Co(0001) (clean surface), W atom (bonded to 6 C, and to 2 Co of the surface) of intact adsorbed W(CO)6, coverage 1.19 per nm²; r2SCAN+rVV10 (remark: at best metastable, as a reacted form is lower); W-C bond length (min): 2.01 Å; W-C bond length (max): 2.28 Å; W–Co bond length to the surface: 2.72 Å; vertical offset Δz from the highest non-H atom of the pre-adsorption surface: 2.4 Å
B-La co-doped wurtzite AlN with 4.17% B and 4.17% La on the cation sites, stress-free, one quasi-random Al44B2La2N48 cell, lowest unconstrained path found for polarization reversal in 48 formula units; r2SCAN+rVV10; average volume per cation in the transition-state structure: 21.52 Å³; c/a (TS): 1.603; calculated E_gap (at the transition state): 3.53 eV
the gas-phase ligand exchange RhHF5 + SiH4 → RhH2F4 + SiH3F; ωB97X-D3(BJ) (remark: a species has a lower, rearranged form; a species is a high-lying quartet, not what would really form); molar reaction entropy ΔrS at T = 298 K and p = 1 bar: 21.7 J/(mol K); zero-point energy difference (products minus reactants): -11.6 kJ mol⁻¹
orthorhombic molybdenum mononitride [Pnma], C_{i} migration, at rest C takes a site of N and pushes that atom out, at the highest saddle for diffusion within the (100) plane, C next to 2 N; r²SCAN; partial charge on carbon from Bader analysis: -0.15 e; QTAIM atomic basin volume of C: 6.0 Å³
orthorhombic silicon carbodiimide nitride [Aea2], Ca-for-Si substitution (CaSi); HSE (remark: the host's gap may be too narrow); (-2/-1) CTL above the VBM: 1.68 eV; (-2/-1) CTL below the CBM: 4.11 eV
unmodified gold (111), ordered monolayer of the carboxylic acid C11H5F17O2 (R-COOH → RCOO* + ½ H2, R = 1H,1H,2H,2H-perfluorodecyl), 3.43 molecules per nm², 1 per cell; rev-vdW-DF2 (remark: this kind of calculation missed its lab check; without the herringbone reconstruction); d_SAM (top uncoated-surface atom to top adsorbate atom, excl. H): 14.5 Å
trigonal ditantalum carbide [P-3m1], Hf-for-Ta substitution (HfTa); RPBE on r2SCAN geometries (remark: not checked against measurements); heat of solution of hafnium (references: bulk Hf and bulk Ta): 0.04 eV
β-Si3N4(0001) with surface group densities of 6.0 nm⁻² for NH2 and 6.0 nm⁻² for NH, etch step (*N)Si(OH)3 + H2O(g) → *NH + Si(OH)4(g) (H2O breaking the last Si-N back bond, with a neighbouring group of the surface as the proton's relay; once the site has reacted with 2 H2O), 1.50 nm² cell; HSE06-D3(BJ)//r2SCAN+rVV10 with a CCSD(T) cluster correction (remark: r2SCAN+rVV10 missed its lab check on barriers; a lower path may exist); activation energy from the adsorbed state: 1.94 eV; TS energy relative to isolated reactants: 1.40 eV; Ea,rev (from adsorbed products): 2.56 eV
the reaction Ir(MeCp)(cod)* → Ir(cyclo[C(CH2)CHCHCHCH])(cod)* + H* on Ir(100), cod: 1,5-cyclooctadiene; harmonic transition-state theory on RPBE//rev-vdW-DF2 (remark: an adsorbate's ring lies on the surface, and has nearly left its metal); log10 of the backward rate constant in site⁻¹ s⁻¹ at 300 °C and unit coverages: -8.8
Ru(0001) (clean), gain peak (mostly the bend of CH bonded to two C and Ru) in the infrared difference spectrum (after less before, reacting groups only, field normal to the surface, 20 cm-1 line width) of the step Cu(acac)2 → Cu(acac)* + acac*, 1.0 nm² cell; r2SCAN+rVV10 (remark: not checked against measurements; the product may have lower forms); integrated absorption intensity A gained per cell, as for one IR line of equal height: 13 km/mol
layered hexagonal GaN alloyed with Zn and Ti (16.7% and 16.7% of the cation sublattice, respectively), flat layers imposed, clamped to the wurtzite phase's (0001) plane at -2% biaxial strain, one quasi-random Ga32Zn8Ti8N48 cell; HSE06 on r2SCAN+rVV10 geometries (remark: not checked against measurements); energy referenced to the wurtzite film: 519.8 meV per formula unit
triclinic ordered GeSe0.75S0.25 [P-1], Mn-for-Ge substitution (MnGe), an ordered alloy, on the 2i site with 1 S + 2 Se neighbours at a mean 2.53 Å; r2SCAN+rVV10; d_min(Mn–S), q = 0: 2.43 Å; displacement of Mn from the lattice site in charge state 0: 0.51 Å
hydroxylated anatase TiO2(001) surface with a terminal OH density of 4.7 nm⁻², reaction O-Ti(NMe2)3* → O-TiH(NMe2)2* + MeN=CH2 (β-hydride elimination; following O-H* + Ti(NMe2)4 → O-Ti(NMe2)3* + HNMe2; the grafted Ti is bonded to one O of the surface), 1.28 nm² cell; HSE06-D3(BJ)//r2SCAN+rVV10 (remark: not checked against measurements; the saddle may be that of another motion; the starting surface has a lower form); activation barrier: 2.25 eV; Ea,rev (from adsorbed products): 0.45 eV; maximum uphill energy along the full pathway through desorption, from any state to any later one: 2.64 eV
interstitial H in non-crystalline In-W oxide of metal ratio In:W = 14:1, Fermi level at the conduction band minimum, against ½H2; DD-PBE0 (remark: a learned potential made the glass; the activation energy is too high, to judge by measurements on In-Ga-Zn oxides); σ(E_f,min + Em,LR) over samples, q = +1: 0.10 eV
α-diarsenic tritelluride [C2/m], Li-for-As substitution (LiAs), on the 4i site with 3 Te neighbours at a mean 2.67 Å; HSE (remark: a further charge may be stable; this method missed its lab check); most positive thermodynamically stable charge state: 0.00 e; minimum stable charge state: -2 e
isolated Pd adatom on clean wurtzite ZnO(10-10); transition-state theory on HSE06//r2SCAN+rVV10 with r2SCAN+rVV10's prefactor (remark: the same calculation in r2SCAN+rVV10 missed its lab check on barriers); site-to-site jump frequency per path along the easiest direction at 25 °C: 180000 s⁻¹; site-to-site jump frequency per path along the easiest direction at 100 °C: 4.5e+06 s⁻¹; site-to-site jump frequency per path along the easiest direction at 250 °C: 1.8e+08 s⁻¹; site-to-site jump frequency per path along the easiest direction at 400 °C: 1.4e+09 s⁻¹
reaction [Ba(C2H7O7P2)(H2O)6]⁺ + H2O = [Ba(C2H6O7P2)(H2O)7] + H⁺ in water, ligand, in any protonation state: 1-hydroxyethane-1,1-diphosphonate; PBE0-D3(BJ)/SMD//B3LYP-D4 with 12 explicit outer waters (remark: the same calculation in ωB97M-V/SMD missed its lab check; the method's mean absolute error on like measurements is 2.2 log units); dissociation constant (pKa, 25 °C): -3.4
bond-breaking step Rh(CH2CHCH2)3* → Rh(CH2CHCH2)2(CH2CHCH)* + H* on hydrogen-precovered rhodium (211), 11.2 H nm⁻², 1.78 nm² cell; r2SCAN+rVV10//rev-vdW-DF2 (remark: the same calculation in rev-vdW-DF2 missed its lab check on clean surfaces' barriers; any barrier to entering the layer is left out; only an estimate, as no saddle converged; the slab's lower magnetic state isn't used); transition-state energy relative to the gas-phase reactant: -2.96 eV
amorphous In-Ga oxide (In:Ga = 2:1), Ga atom (bonded to 5 O; 2.46 Å from the defect) at an O vacancy holding one H (charge +1; as H on metal; the missing O was bonded to 2 In and 2 Ga; nearest metals Ga at 2.0 Å, In at 2.0 Å, In at 2.2 Å, Ga at 2.5 Å and Ga at 3.7 Å); LAK on r2SCAN geometries (remark: such values missed their lab check; a learned potential made the glass); quadrupole interaction constant C_Q of the ⁷¹Ga nucleus: 18.8 MHz
corundum-type gallium sesquioxide, N-for-O substitution (NO), charge +5, N relaxed off the site, like an interstitial beside a vacancy, no free-carrier scattering, 1e20 defects/cm³, averaged over directions; HSE06 (partly with r2SCAN force constants) + T-matrix and Boltzmann transport (remark: the same calculation in r2SCAN missed its lab check on dopants that give free carriers); LTC at 300 K with the defect modelled solely by its mass difference ΔM: 14.7 W/m-K
a 4-atom Co cluster on bare hexagonal La2O3(0001), lowest heaped or upright form; r2SCAN+rVV10; shortest Co-Co distance in the cluster: 2.25 Å; minimum distance to surface O atoms: 1.84 Å; Q_Bader of the cluster: 0.18 e; cluster net spin magnetic moment from Hirshfeld analysis: 6.2 μB; adhesion energy from a single-point free-cluster reference at the supported geometry (positive if bound): 4.83 eV
O transfer to the surface (MoOCl4* → MoCl4* + O*) on the Si-terminated Mo3Si(110) slab with a preadsorbed Cl layer of 7.4 atoms nm⁻², 1.35 nm² cell; harmonic transition-state theory on r2SCAN+rVV10//rev-vdW-DF2 (remark: the same calculation in rev-vdW-DF2 missed its lab check on clean surfaces' barriers; the layer rearranges into a higher form than its reference, and a lower one may exist; any barrier to entering the layer is left out; may be too fast, as any rise to the separated fragments isn't counted); log10 of the reactive uptake coefficient at 300 °C, excluding site blocking by the layer: -5.8
amorphous mixed oxide of indium, gallium and zinc in the atomic proportions 1:2:1, Ga atom (bonded to 4 O; 3.40 Å from the defect) at interstitial H (charge +1; as a hydroxyl; nearest metals Ga at 2.5 Å, Zn at 2.5 Å, Zn at 2.6 Å, In at 2.8 Å and Ga at 3.0 Å); r²SCAN (remark: such values missed their lab check; a learned potential made the glass); quadrupole interaction constant C_Q of the ⁷¹Ga nucleus: 14.8 MHz; asymmetry parameter of the nuclear quadrupole interaction: 0.58
bare Cu2O(111), Cl atom (bonded to Cu of the surface) of reacted SiMe3Cl (split into C3H9Si (on Cu and O) and Cl (on Cu)), coverage 0.81 per nm²; r2SCAN+rVV10 (remark: another termination may be more stable; the surface is metastable, as it has a lower form; includes a rearrangement of the slab; other products may be lower); Cl–Cu bond length to the surface: 2.10 Å; vertical offset Δz from the highest non-H atom of the pre-adsorption surface: 1.3 Å